r²SCAN predicts that a TaN(001)/a-HfO$_2$/TaN(001) stack with 4.8 × 10¹⁴ cm⁻² of additional O (interface 2) (remark: one small model of the interface; the same calculation in HSE06 failed its lab check on electron barriers) has a metal/oxide valence band offset, E$_F$ − E$_V$(oxide) of 3.31 eV.